First-principles data

formula, space group, case, theory, volume change [%]
Cd₄YSbO₄, No. 123, under 2.5 GPa, DFT-PBE, -3.046